First-principles data

Q: What does HSE06 hybrid DFT give for AuSc2Mg in P4/mmm?
A: The D(E) averaged from about 0.4 eV below to about 0.4 eV above EF is 0.332 states/eV per atom, the shear modulus (VRH average) is 57.39 GPa, the VRH Young's modulus is 139.3 GPa, the C11 is 165.6 GPa, the C12 is 10.88 GPa and the C13 is 60.82 GPa.

Q: What does r2SCAN meta-GGA give for a substitutional Ga impurity at the Sn site in SnZnCs2Te4 in I-42m (1 out of 4)?
A: The energy of substitution is 0.46 eV.

Task: estimate the MACE-MPA-0 (machine-learned potential) result for a (100)-oriented surface of MoSi2-type AlAu2 (slab thickness = 8.3 Å).
Answer: E_surf 1.07 J/m2

Task: estimate the r2SCAN meta-GGA result for Na substituting for Al (site 1 of 3) in MoAl5 in P6322 (1 in 40).
Answer: D(E) averaged from about 0.4 eV below to about 0.4 eV above EF 0.220 states/eV per atom

Q: What does DFT (PBEsol) give for a neutral vacancy on the Zn sublattice (next to 10 Ag) in Zn3Ag9La in P-1 (supercell of 26 atoms)?
A: The D(E) averaged from about 0.4 eV below to about 0.4 eV above EF is 0.394 states/eV per atom.

Task: estimate the r2SCAN+rVV10 result for a (100)-oriented surface of Ti5Si in Cmmm (slab thickness = 3.9 Å).
Answer: vacuum work function 3.82 eV

Task: estimate the TM result for H substituting for O (6-fold site) in CsNaTiO3 in Cmcm (1 in 18).
Answer: net spin magnetic moment per cell 1 Bohr magnetons and largest on-site spin moment 0.766 Bohr magnetons

Task: estimate the optB88-vdW result for a substitutional Si impurity at the P site (site 2 of 2) in Al6P2As3Sb in Pm (1 out of 8).
Answer: calculated max. energy gap near EF 0.955 eV and calculated energy of the lowest unoccupied state relative to the highest occupied state 0.000 eV

Task: estimate the PET-OMAD-S (machine-learned potential) result for a neutral vacancy on the Nb sublattice (site 2 of 2) in Nb3Ti2CN4 in P-6m2 (40-atom cell, μi = μi(pure element)).
Answer: E_f 3.58 eV

Task: estimate the DFT (PBEsol) result for IrRuZrSc in F-43m (remark: without LO-TO splitting).
Answer: highest optical phonon frequency at Γ 263 cm⁻¹

Task: estimate the HSE06 hybrid DFT result for GaCd2Mg in Cmcm (remark: doubtful: it includes the strain energy of another functional's geometry).
Answer: ΔHf -0.02 eV atom⁻¹

Task: estimate the MS0 result for Y substituting for Sr in SrPd4Si in Pmma (1 in 4) (remark: doubtful: it includes the strain energy of another functional's geometry).
Answer: energy of substitution -1.21 eV

Q: What does DFT-LDA give for neutral interstitial In in In2Sb2SeTe5 in Cm (30-atom cell, μi = μi(pure element)) (remark: doubtful: it includes the strain energy of another functional's geometry)?
A: The E_f is 0.13 eV.

Task: estimate the HSE12 result for a (110)-oriented surface of Sb6S2Te7 in C2/m (slab thickness = 8.2 Å).
Answer: conduction band minimum below the vacuum level 4.23 eV

Q: What does r2SCAN meta-GGA give for Ir3VCa2 in P6_3/mmc?
A: The unit cell dimension a is 5.535 angstrom, the length of lattice vector c is 7.917 angstrom, the crystal density is 11.19 g/cc, the average nearest-neighbor distance is 2.666 angstrom and the smallest interatomic separation is 2.561 angstrom.

Task: estimate the r2SCAN meta-GGA result for Cu substituting for Co (14-fold site) in Hf2ZrCo3 in P4/mmm (1 in 12).
Answer: unit cell dimension a 3.185 angstrom, length of lattice vector c 9.582 angstrom, average of the 14 shortest interatomic distances from the doping site 2.955 angstrom and relative variation of the volume per atom 0.504 %